DFT results

We ran HSE on a Pb<sub>In</sub> center (site 2 of 2) in In<sub>3</sub>Ga<sub>2</sub>AlAs<sub>6</sub> (space group P2, no. 3) (1 in 6) and found that its calculated widest gap near the Fermi level is 0.248 eV and its calculated gap between filled and empty levels is 0.000 eV.